AuTlS<sub>2</sub> [P6<sub>3</sub>/mmc] | AM05 (remark: doubtful: it includes the strain energy of another functional's geometry) | ΔH<sub>f</sub> 0.0 eV/atom